Within r2SCAN+D4, AuSe (#10) is found to have a net magnetic moment of 0.00 μB/atom. KW2P3 (P63/mmc) was studied in PBE, where its net magnetic moment equals 0.00 μB/atom.